We ran DD-r²SCAN on a N vacancy next to Ga-site Si in wurtzite gallium nitride (total magnetic moment 1 μB for q = +3 and 0 μB for q = +2, metastable configuration at q = +2) (remark: one charge is never the lowest (negative U); the pair isn't bound at some charges; such values missed their lab check) and found that its vertical optical emission energy, conduction band to defect, charge +3 before capture is 1.97 eV and its vertical photoionization energy for hole emission from charge state +3 is 1.72 eV.

When Hf-site Y in baddeleyite-type hafnia (spin magnetic moments of 2 and 1 μB in charge states +1 and 0, respectively) is calculated with HISS (remark: the same atoms are lower as another defect; such values missed their lab check), the vertical optical emission energy, conduction band to defect, charge +1 before capture is 4.51 eV.

When Rh at a substitutional site in c-silicon (spin magnetic moments of 1 and 0 μB in charge states 0 and -1, respectively) is calculated with HSE06 (remark: such energies were too low in their lab check), the vertical optical emission energy, conduction band to defect, charge 0 before capture is 0.07 eV, the vertical optical ionization energy, electron to the conduction band, initial charge state -1 is 0.45 eV, the photon energy of vertical emission on hole capture at charge -1, if radiative is 0.69 eV and the vertical photoionization energy for hole emission from charge state 0 is 1.07 eV.

When a Si vacancy next to C-site P in 4H-silicon carbide (P63mc) (hexagonal (h) Si site and quasicubic (k) C site, spin moment 0 μB (q = -1) and 1 μB (q = -2), metastable at q = -2) is calculated with HISS (remark: the same atoms are lower as another defect; a lower electronic state was found; such values missed their lab check), the vertical optical emission energy, conduction band to defect, charge -1 before capture is 0.16 eV, the vertical optical ionization energy, electron to the conduction band, initial charge state -2 is 2.06 eV, the photon energy of vertical emission on hole capture at charge -2, if radiative is 1.62 eV and the vertical photoionization energy for hole emission from charge state -1 is 3.52 eV.

We ran HSE06 on Au on Si's site in β-Si3N4 (P63/m) (net spin 1 μB at charge -2 and 0 μB at charge -3) (remark: such energies were too low in their lab check) and found that its vertical optical emission energy, conduction band to defect, charge -2 before capture is 1.50 eV, its vertical optical ionization energy, electron to the conduction band, initial charge state -3 is 3.36 eV, its photon energy of vertical emission on hole capture at charge -3, if radiative is 2.41 eV and its vertical photoionization energy for hole emission from charge state -2 is 4.27 eV.

We ran HSE06 on Si-site Y in alpha-quartz silica (spin magnetic moments of 1 and 0 μB in charge states 0 and -1, respectively) (remark: it has rearranged away from the named sites; such energies were too low in their lab check) and found that its vertical optical emission energy, conduction band to defect, charge 0 before capture is 3.57 eV, its vertical optical ionization energy, electron to the conduction band, initial charge state -1 is 7.19 eV, its photon energy of vertical emission on hole capture at charge -1, if radiative is 0.63 eV and its vertical photoionization energy for hole emission from charge state 0 is 4.25 eV.

When Y on Al's site next to a vacancy of Al in wurtzite AlN (P63mc) (net spin 3 μB at charge 0 and 2 μB at charge -1) is calculated with DD-r²SCAN (remark: the spin is unsure; such values missed their lab check), the vertical optical emission energy, conduction band to defect, charge 0 before capture is 3.78 eV, the vertical optical ionization energy, electron to the conduction band, initial charge state -1 is 5.02 eV, the photon energy of vertical emission on hole capture at charge -1, if radiative is 1.63 eV and the vertical photoionization energy for hole emission from charge state 0 is 2.87 eV.

When Si-site S in zinc-blende SiGe (alloy with ordered site occupancy, spin-only moment 1 μ_B at charge state +1, 0 μ_B at charge state 0) is calculated with DD-r²SCAN (remark: such values missed their lab check), the vertical optical emission energy, conduction band to defect, charge +1 before capture is 0.34 eV, the vertical optical ionization energy, electron to the conduction band, initial charge state 0 is 0.39 eV, the photon energy of vertical emission on hole capture at charge 0, if radiative is 0.70 eV and the vertical photoionization energy for hole emission from charge state +1 is 0.76 eV.

When O-site As in β-gallium(III) oxide (C2/m) (on O bonded to 3 Ga at 1.87 Å on average, magnetization 1 μB per cell at charge +2 and 0 μB per cell at charge +1, not the lowest-energy form at charge +2) is calculated with HSE06 (remark: one charge is never the lowest (negative U); such energies were too low in their lab check), the vertical optical emission energy, conduction band to defect, charge +2 before capture is 1.73 eV and the vertical optical ionization energy, electron to the conduction band, initial charge state +1 is 3.97 eV.

When O-site Te in monoclinic zirconium dioxide (on O bonded to 4 Zr at 2.21 Å on average, magnetization 1 μB per cell at charge +5 and 0 μB per cell at charge +4, not the lowest-energy form at charge +4) is calculated with HSE06 (remark: it has rearranged away from the named sites; one charge is never the lowest (negative U); an unsure charge correction; such energies were too low in their lab check), the vertical optical emission energy, conduction band to defect, charge +5 before capture is 3.05 eV and the vertical optical ionization energy, electron to the conduction band, initial charge state +4 is 4.85 eV.